Compound & Space group & Method & Result & measured \\
\hline
Cu₂PS₄ & I4̄2m & LDA & electronic density of states near the Fermi level (within about 0.4 eV) 0.678 states/eV per atom & - \\
omega-titanium & - & HSE06 & computed energy band gap 0.0 eV & Ti (hexagonal): band gap 0 eV (a metal, no gap) \\